When the reaction OH* + aniline → NHPh* + H2O (surface group's replacement) on silanol-terminated SiO2(101) in the α-cristobalite structure, α_OH = 4.9 OH/nm² (single silanols only) (1.63 nm² cell) is calculated with r2SCAN+rVV10 (remark: not checked against measurements), the adsorption energy before reaction (negative if bound) is -0.80 eV, the reaction energy after desorption of the gaseous product, relative to the separated reactants is 0.25 eV, the reaction energy ΔE, separated reactants → separated products, at the most favorable site found is 0.17 eV, the energy of the adsorbed products relative to the separated reactants, before desorption is -0.02 eV and the desorption energy of the gaseous product is 0.27 eV.

When the reaction Ru(chd)(CO)3 → Ru(chd)(CO)2* + CO (neutral ligand's displacement; chd = 1,3-cyclohexadiene) on β-Si3N4(0001) with 6.0 surface NH2 and 6.0 surface NH species per square nanometre (1.50 nm² cell) is calculated with rev-vdW-DF2//r2SCAN+rVV10 (remark: not checked against measurements), the adsorption energy before reaction (negative if bound) is -0.51 eV, the reaction energy after desorption of the gaseous product, relative to the separated reactants is 0.57 eV, the reaction energy ΔE, separated reactants → separated products, at the most favorable site found is 0.50 eV, the energy of the adsorbed products relative to the separated reactants, before desorption is 0.52 eV and the desorption energy of the gaseous product is 0.05 eV.

We ran rev-vdW-DF2//r2SCAN+rVV10 on the etch step (*Ge)(*Si)SiF2 + HF(g) → (*Si)SiF3 + *GeH (HF breaking the Si-Ge back bond; once the site has reacted with 1 F2) on F-terminated Si0.5Ge0.5(100)-(2×1) surface with one F per dimer atom (at a site where one Si atom starts bonded to F at 1.59, F at 1.59, Si at 2.34, Ge at 2.38 Å, 1.22 nm² cell) (remark: not checked against measurements; one random arrangement of the alloy) and found that its adsorption energy before reaction (negative if bound) is -0.44 eV and its E(product) − E(separated reactants) is -0.85 eV.

When the reaction SnCl4(g) + H* → SnCl3* + HCl(g) (exchange with a surface group; the two bonds swap partners) at a surface Si atom on hydrogen-passivated silicon (001) surface with 2×1 periodicity (2.36 nm² cell) is calculated with rev-vdW-DF2//r2SCAN+rVV10 (remark: not checked against measurements), the adsorption energy before reaction (negative if bound) is -0.36 eV.

We ran r2SCAN+rVV10 on the reaction O-H* + MoO2Cl2 → O-MoO2Cl* + HCl (first ligand exchange) on MgO(111) hydroxylated to 13.1 bridging OH per nm² (0.91 nm² cell) (remark: not checked against measurements) and found that its adsorption energy before reaction (negative if bound) is -1.26 eV, its reaction energy after desorption of the gaseous product, relative to the separated reactants is -1.16 eV, its reaction energy ΔE, separated reactants → separated products, at the most favorable site found is -1.41 eV, its energy of the adsorbed products relative to the separated reactants, before desorption is -1.61 eV and its desorption energy of the gaseous product is 0.46 eV.

We ran rev-vdW-DF2//r2SCAN+rVV10 on the reaction HfCl4 → HfCl3* + Cl* (dissociative adsorption) on monoclinic-phase ZrO2(-111) with no adsorbates (1.33 nm² cell) (remark: not checked against measurements) and found that its adsorption energy before reaction (negative if bound) is -2.88 eV, its energy of the product relative to the separated reactants is -2.56 eV and its reaction energy at the most stable site found, from separated reactants to product is -2.90 eV.

We ran r2SCAN+rVV10 on the etch step *AlF + *NH + HCl(g) → *AlF-Cl + *NH-H (HCl splitting its H-Cl bond over AlF and NH) on F/H-terminated AlN(10-10) (one F per surface Al, one H per surface N) (0.93 nm² cell) (remark: not checked against measurements) and found that its reactant adsorption energy (negative if bound) is -0.43 eV and its E(product) − E(separated reactants) is 1.57 eV.

When the reaction Si3H8(g) → SiH(SiH3)2* + H* (dissociative adsorption) at two bonded surface atoms (bare Ge and bare Ge) on otherwise H-saturated Ge(110) (1.36 nm² cell) is calculated with HSE06-D3(BJ)//r2SCAN+rVV10 with a ωB97M-V cluster correction (remark: not checked against measurements), the adsorption energy before reaction (negative if bound) is -0.68 eV and the energy of the product relative to the separated reactants is -1.99 eV.

When the etch step *TiF2 + HF(g) → *TiF2-F + H (on 1 O) (HF splitting its H-F bond; once the site has reacted with 2 HF) on bare anatase TiO2(101) (1.16 nm² cell) is calculated with rev-vdW-DF2//r2SCAN+rVV10 (remark: not checked against measurements), the adsorption energy before reaction (negative if bound) is -0.61 eV and the E(product) − E(separated reactants) is -0.33 eV.

We ran rev-vdW-DF2//r2SCAN+rVV10 on the reaction C2H4(g) → C2H4* (addition to dangling bonds; one C atom bonds to each site) at two neighbouring top atoms (bare C and bare C) on 4H-SiC(000-1) with H on all other sites (0.98 nm² cell) (remark: not checked against measurements; a structure isn't fully relaxed; its electronic state is in doubt) and found that its adsorption energy before reaction (negative if bound) is -0.22 eV.

We ran HSE06-D3(BJ)//r2SCAN+rVV10 on the reaction NH3(g) + CH3* → NH2* + CH4(g) (exchange with a surface group; the molecule's H atom bonds to the surface group's C atom, and the rest of the molecule stays on the surface) at a surface Ga atom on otherwise hydrogen-covered GaN (0001) face with a single Si atom incorporated at the closest equivalent outermost-layer site not directly bonded to the reaction center (H on three top atoms in four, a neighbouring Ga bears H, 1.05 nm² cell) (remark: not checked against measurements) and found that its adsorption energy before reaction (negative if bound) is -1.96 eV, its reaction energy after desorption of the gaseous product, relative to the separated reactants is -0.60 eV, its energy of the adsorbed products relative to the separated reactants, before desorption is -0.64 eV and its desorption energy of the gaseous product is 0.03 eV.

We ran RPBE//r2SCAN+rVV10 on the reaction O-GaMe2* + N2O → O-GaMe(OMe)* + N2 (oxidant's insertion; following O-H* + GaMe3 → O-GaMe2* + CH4; the grafted Ga is bonded to one O and one OH of the surface) on hydroxyl-covered β-Ga2O3(010) surface bearing 5.8 terminal and 5.8 bridging OH groups nm⁻² (1.37 nm² cell) (remark: not checked against measurements) and found that its adsorption energy before reaction (negative if bound) is 0.31 eV, its reaction energy after desorption of the gaseous product, relative to the separated reactants is -2.57 eV, its reaction energy ΔE, separated reactants → separated products, at the most favorable site found is -2.77 eV, its energy of the adsorbed products relative to the separated reactants, before desorption is -2.24 eV and its desorption energy of the gaseous product is -0.32 eV.

When the etch step *GaCl2 + HF(g) → *GaCl2-F + H (on 1 N) (HF splitting its H-F bond) on GaN(0001), with three Cl for every four top Ga atoms (1.05 nm² cell) is calculated with r2SCAN+rVV10 (remark: not checked against measurements; the polar slab has an unscreened field), the adsorption energy before reaction (negative if bound) is -0.52 eV.

We ran r2SCAN+rVV10 on the reaction HfCl4 → HfCl3* + Cl* (dissociative adsorption) on unterminated amorphous Al2O3 (1.11 nm² cell) (remark: not checked against measurements; one patch of a glass that a learned potential made) and found that its reactant adsorption energy (negative if bound) is -3.14 eV and its energy of reaction from isolated reactants to product is -3.30 eV.

We ran r2SCAN+rVV10 on the reaction H2 → H* + H* (dissociative adsorption) on bare Rh(111) (0.99 nm² cell) (remark: not checked against measurements; r2SCAN+rVV10's magnetism here may be an artefact) and found that its adsorption energy before reaction (negative if bound) is -0.64 eV and its energy of the product relative to the separated reactants is -1.24 eV.

When the ligand transfer Cl* + Al(CH3)3 → CH3* + AlCl(CH3)2, which hands CH3 to a top Ni atom (originally bonded to 5 Cl) on (10-14)-oriented NiCl2 surface (1.44 nm² cell) is calculated with RPBE//r2SCAN+rVV10 (remark: not checked against measurements), the adsorption energy before reaction (negative if bound) is 0.06 eV and the E_rxn for the most stable form of the surface found, isolated reactants to isolated products is 0.52 eV.